DFT results

CuSe (copper monoselenide) (#129), atomically thin sheet, 1-layer by PBE => calculated E_gap 0.0 eV
In4GaAlN6 (Cm), (010) surface, 5.1 Å film by PBE0@PBE => calculated E_gap 2.0 eV